Compound  Symmetry  Functional  Remark  Enthalpy of formation [eV/atom]
Cd4Li5  P-3m1  r2SCAN  -  -0.24
Li4CaAs2  R-3m  PET-OMat-S+D3(BJ) (machine-learned potential)  -  -0.92
NaRhTe2  R-3m  RPA@r2SCAN  -  -0.66
LuO8ScV2  I-4  r2SCAN  -  -3.17
IrGe2  Fm-3m  HSE06  -  -0.29
Rh2ZnGe  Fm-3m  PBEsol  -  -0.53
Ge3O8Sn  Immm  LDA  doubtful: it includes the strain energy of another functional's geometry  -2.00
NbO3Tl  R3m  HSE06  -  -2.08
Cs2H6Sn  Fm-3m  PBEsol  -  -0.08
HfRhCo4  F-43m  MACE-MPA-0 (machine-learned potential)  -  -0.28
CsRbThGeS4  P2/m  mBEEF  -  -1.40
As3GaHf2  P-4m2  HSE06  doubtful: it includes the strain energy of another functional's geometry  -0.82